First-principles data

* GaN:Ca,Ti (4.17 and 4.17 cat%, respectively), layered hexagonal structure with the layers fixed flat, no applied stress, one SQS realization with cell contents Ga<sub>44</sub>Ca<sub>2</sub>Ti<sub>2</sub>N<sub>48</sub>: r2SCAN+rVV10 (remark: not checked against measurements) relative energy (wurtzite phase = 0) 421.4 meV per formula unit
* dysprosium-doped AlN, hexagonal BN-like polymorph with planarity enforced, 4.17% cation-site doping, no applied stress, one SQS realization with cell contents Al<sub>46</sub>Dy<sub>2</sub>N<sub>48</sub>: r2SCAN+rVV10 (remark: not checked against measurements) relative energy (wurtzite phase = 0) 226.1 meV per formula unit
* zb-ZnO:Mg with Mg on 8.33% of cation sites, no applied stress, one SQS realization with cell contents Zn<sub>44</sub>Mg<sub>4</sub>O<sub>48</sub>: DFT-PBEsol (remark: not checked against measurements) relative energy (wurtzite phase = 0) 16.3 meV per formula unit
* rocksalt-structured GaN with substitutional Yb at a cation fraction of 4.17%, no applied stress, one SQS realization with cell contents Ga<sub>46</sub>Yb<sub>2</sub>N<sub>48</sub>: DFT-PBEsol (remark: the same calculation in r2SCAN+rVV10 missed its lab check) relative energy (wurtzite phase = 0) 784.8 meV per formula unit
* zb-GaN:Sc with Sc on 25% of cation sites, no applied stress, one SQS realization with cell contents Ga<sub>36</sub>Sc<sub>12</sub>N<sub>48</sub>: DFT (r2SCAN) (remark: not checked against measurements) relative energy (wurtzite phase = 0) 35.2 meV per formula unit
* zb-GaN:Gd with Gd on 41.7% of cation sites, no applied stress, one SQS realization with cell contents Ga<sub>28</sub>Gd<sub>20</sub>N<sub>48</sub>: DFT-PBEsol (remark: not checked against measurements) relative energy (wurtzite phase = 0) 68.0 meV per formula unit
* rocksalt-structured GaN with substitutional Sc at a cation fraction of 37.5%, no applied stress, one SQS realization with cell contents Ga<sub>30</sub>Sc<sub>18</sub>N<sub>48</sub>: HSE06 on r2SCAN+rVV10 geometries (remark: the same calculation in r2SCAN+rVV10 missed its lab check) relative energy (wurtzite phase = 0) 357.6 meV per formula unit
* held-flat layered hexagonal Al<sub>0.75</sub>Sc<sub>0.25</sub>N with 12.5% O substituting on the anion sublattice and 4.17% charge-compensating vacancies on the cation sublattice, no applied stress, one SQS realization with cell contents Al<sub>34</sub>Sc<sub>12</sub>N<sub>42</sub>O<sub>6</sub>: r2SCAN+rVV10 (remark: not checked against measurements) relative energy (wurtzite phase = 0) 113.0 meV per formula unit
* hexagonal AlN (layered, sheets fixed flat) with an average Sc cation-site occupancy of 33.3% and the dopants limited to every second layer perpendicular to c, supercell of Al<sub>32</sub>Sc<sub>16</sub>N<sub>48</sub>, σ<sub>ij</sub> = 0 for all components: HSE06 on r2SCAN+rVV10 geometries (remark: not checked against measurements) relative energy (wurtzite phase = 0) 96.0 meV per formula unit
* scandium-doped GaN, hexagonal BN-like polymorph with planarity enforced, 20.8% cation-site doping, no applied stress, one SQS realization with cell contents Ga<sub>38</sub>Sc<sub>10</sub>N<sub>48</sub>: HSE06 on r2SCAN+rVV10 geometries (remark: not checked against measurements) relative energy (wurtzite phase = 0) 310.9 meV per formula unit
* layered hexagonal (held flat) Al0.75Sc0.25N with Be on 12.5% of the cation sites and compensating vacancies on 4.17% of the N sites, stress-free, one quasi-random Al30Sc12Be6N46 cell: DFT-PBEsol (remark: not checked against measurements) relative energy (wurtzite phase = 0) 67.4 meV per formula unit
* layered hexagonal (held flat) AlN with Ga on 83.3% of the cation sites, stress-free, one quasi-random Ga40Al8N48 cell: DFT (r2SCAN) (remark: not checked against measurements) relative energy (wurtzite phase = 0) 469.8 meV per formula unit
* gadolinium-doped Al<sub>0.67</sub>Sc<sub>0.33</sub>N, hexagonal BN-like polymorph with planarity enforced, 8.33% cation-site doping, no applied stress, one SQS realization with cell contents Al<sub>28</sub>Sc<sub>16</sub>Gd<sub>4</sub>N<sub>48</sub>: DFT-PBEsol (remark: not checked against measurements) relative energy (wurtzite phase = 0) 71.3 meV per formula unit
* zb-AlN:Cr with Cr on 16.7% of cation sites, no applied stress, one SQS realization with cell contents Al<sub>40</sub>Cr<sub>8</sub>N<sub>48</sub>: DFT (LDA) (remark: not checked against measurements) relative energy (wurtzite phase = 0) -7.1 meV per formula unit
* yttrium-doped Al<sub>0.83</sub>Sc<sub>0.17</sub>N, hexagonal BN-like polymorph with planarity enforced, 16.7% cation-site doping, no applied stress, one SQS realization with cell contents Al<sub>32</sub>Sc<sub>8</sub>Y<sub>8</sub>N<sub>48</sub>: r2SCAN+rVV10 (remark: not checked against measurements) relative energy (wurtzite phase = 0) 149.5 meV per formula unit
* rock salt AlN with Ca on 16.7% of the cation sites and Hf on 16.7% of the cation sites, stress-free, one quasi-random Al32Ca8Hf8N48 cell: HSE06 on r2SCAN+rVV10 geometries (remark: the same calculation in r2SCAN+rVV10 missed its lab check) relative energy (wurtzite phase = 0) 227.6 meV per formula unit